r²SCAN+rVV10 run on am-Ta2O5 with a surface OH concentration of 4.7 per nm², surface O atom (bonded to 2 H and Ta; donating an H bond to Cl; 2.0 Å below the adsorbate-free surface's top heavy atom) beside the adsorbed product of the step O-H* + TaCl5 → O-TaCl4* + HCl, coverage 0.79 per nm² (remark: one small patch, and a learned potential made the glass; the surface is metastable, as it has a lower form; the product may have lower forms) finished: shortest O–H bond = 0.97 Å, O-H bond length (max) = 0.98 Å, length of the O–Ta bond = 2.27 Å, r(H···Cl) as hydrogen-bond donor = 2.20 Å
r²SCAN-D4/SMD//B3LYP-D4 with 12 explicit outer waters run on dissociation of [As(C6H4O2)(OH)4]⁻ in water into [AsO3(C6H5O2)]²⁻, H2O and H⁺, ligand, in any protonation state: catecholate (remark: the same calculation in ωB97M-V/SMD missed its lab check; the method's mean absolute error on like measurements is 2.6 log units) finished: acidity constant pK_a at 25 °C = 9.0
HISS run on Si vacancy near the interface of HfO2/SiO2 on (110)-oriented Si, 2.7 Å into the Si from interface 4, the lower (110) face of Si against SiO2, at a site bonded to 4 Si, Fermi level at the VBM of Si, against Si (remark: one site in one model; not checked against measurements) finished: formation energy of the defect with charge q = -1 = 4.56 eV, formation energy of the defect with charge q = -2 = 6.06 eV
ωB97M-V/SMD//B3LYP-D4 run on wet chemical oxidation of the Ga-Sb bond in GaSb (cluster model GaCl2(H2O)-SbH2) by aqueous Br2, 3 further explicit waters, etchant at 1 mol/L, multistep oxidation (remark: this method missed its lab check; the change with temperature is unreliable; a deeper minimum may come first, from which it would be higher; rough, as its top isn't a saddle; the metal has fewer neighbors than in many solids, so may react far more easily than its film; the metal may hold too few waters; ωB97M-V's barriers on metals are below measured ones) finished: Gibbs energy of activation at 80 °C taken as the largest increase from the reactants or any preceding minimum = 18.2 kJ mol⁻¹, common logarithm of the transition-state theory (TST) rate per bond per second in 1 molar etchant at 80 °C = 10.2
r²SCAN+rVV10//rev-vdW-DF2 run on the reaction NiCp(NO)* → Ni(NO)* + (Cp)* on Al/Ni-terminated NiAl(110) precovered with 12.8 Al per nm², 0.94 nm² cell (remark: the same calculation in rev-vdW-DF2 missed its lab check on clean surfaces' barriers; the surface itself rearranges; the clean surface was searched harder than the layer; it binds differently on the clean surface) finished: TS energy shift, covered minus clean surface, gas-referenced = -2.74 eV
PBEsol on r²SCAN geometries run on F-modified H-Si(110) (originally one H on each top Si, 7.2 F/nm² in place of H), recoil ejection of SiF from the surface, kick along the outward normal to the group SiF as a whole, which has 3 Si-Si bonds to the surface and whose Si lies 1.33 Å below the highest atom, 1.25 nm² cell at 0 K (remark: the same calculation in r2SCAN missed its lab check on differences between elements' cohesive energies) finished: frozen-fragment dissociation energy for loss of neutral SiF = 6.39 eV
r2SCAN run on Al2Pt (Fm-3m), fluorite-type structure, under a constant hydrostatic tension of 2 GPa, in shear on (001) along [110], other stresses relaxed, stress and strain counted from the hydrostatic state (remark: not checked against measurements; approximate; only a few wavevectors were tested) finished: ideal strength (true stress, limited by phonon instability) = 5.25 GPa, shear strain (engineering) at the first loss of stability = 11.0 %
transition-state theory on PBEsol with r²SCAN+rVV10's prefactor run on isolated Pt_ad on Au(111) (biaxial tension, ε = 1.5%) (remark: not checked against measurements) finished: single-path hopping rate in the most favorable direction at 25 °C = 9.5e+08 s⁻¹, single-path hopping rate in the most favorable direction at 100 °C = 4.6e+09 s⁻¹, single-path hopping rate in the most favorable direction at 250 °C = 2.7e+10 s⁻¹, single-path hopping rate in the most favorable direction at 400 °C = 7.4e+10 s⁻¹